First-principles data

Compound  Space group  Functional  Remark  Computed bandgap [eV]
AuInSb2  Pmm2  hybrid DFT (HSE06)  doubtful: it relaxed to a cell whose proportions differ from the given one's by over 8%  0.00